DFT results

Q: What does PBEsol on HSE06 geometries give for Hg on Sn's site in rutile SnO2 [P42/mnm] (charge -1, spin 1/2, about C2h symmetry, nucleus: Sn with 6 O at 2.03 to 2.08 Å, 3.72 Å from the atom with the most spin, mean of 2 alike) (remark: rough, as it's sensitive to the k-mesh; the isotropic part lacks core polarization)?
A: The ¹¹⁹Sn isotropic hyperfine parameter is 9.90 MHz and the anisotropic part (A∥ − a)/2 of the ¹¹⁹Sn hyperfine interaction is -3.48 MHz.